Crystal & Space group & Case & Method & Shortest Se–Se distance [angstrom] \\
\hline
Ge$_{3}$Si$_{3}$SeN$_{7}$ & P1 & middle impurity pair & DFT-PBEsol & 4.713 \\